{"formula": "tetragonal Sc2HfPt9", "sg": "P4/mmm", "case": "neutral platinum vacancy (V_{Pt}) (site 4 of 4), 24-atom host supercell", "xc": "PBEsol", "average DOS within approximately ±0.4 eV of the Fermi level [states/eV per atom]": 0.496}
{"formula": "MgBi2Te4", "case": "lead substitutional on bismuth (Pb_{Bi}) in a sheet, on 1 of 8 sublattice sites", "xc": "HSE06", "theoretical maximum gap around the Fermi energy [eV]": 1.400, "theoretical energy gap between occupied and unoccupied states [eV]": 0.000}
{"formula": "Al3BN2P2", "sg": "P3m1", "case": "(11-20) surface, 6.6 Å film", "xc": "HSE12s", "remark": "doubtful: this k-mesh is coarse for a metal", "electron affinity [eV]": 3.21}
{"formula": "Mo2WPt12", "sg": "I4/m", "xc": "EAM (force field)", "θ_D from the mean sound velocity [K]": 205.8}
{"formula": "Ga5AlSn", "sg": "P4/mmm", "case": "neutral Ga-on-Sn antisite, 28-atom cell, from the pure elements", "xc": "HSE06", "remark": "doubtful: it includes the strain energy of another functional's geometry", "formation energy E_f [eV]": -0.12}
{"formula": "tetragonal MnFe4Co2Ni", "sg": "I4/mmm", "case": "neutral manganese-on-nickel antisite defect (Mn_{Ni}), relative to the pure elements, supercell of 32 atoms", "xc": "BEEF-vdW", "remark": "doubtful: it includes the strain energy of another functional's geometry", "formation energy E_f [eV]": 0.38}
{"formula": "Sc7Ga3N2", "sg": "Cmmm", "case": "neutral Ga interstitial, 24-atom cell", "xc": "LDA", "average DOS within approximately ±0.4 eV of the Fermi level [states/eV per atom]": 0.489}
{"formula": "tetragonal PtNi2Ga", "sg": "I-4m2", "case": "neutral platinum-on-nickel antisite defect (Pt_{Ni}) (site 2 of 2), relative to the pure elements, supercell of 32 atoms", "xc": "HSE06", "remark": "doubtful: it includes the strain energy of another functional's geometry", "formation energy E_f [eV]": 0.08}